According to r2SCAN with HSE06 band edges, Sb incorporated on the Sn sublattice (Sb_Sn) in Na₃Sn₂ClF₆ (space group R3̄c) has a number of unpaired electrons in the +1 charge state of 0.00, a number of unpaired electrons in the 0 charge state of 1 and a number of unpaired electrons in the -1 charge state of 0.00.